Fe2CoNiPd4P4 (I-42m, no. 121) | HSE | formation energy per atom -0.42 eV per atom
Ca2Si3O8 (C2/m, no. 12) | DFT-LDA (remark: doubtful: it includes the strain energy of another functional's geometry) | formation energy per atom -3.27 eV per atom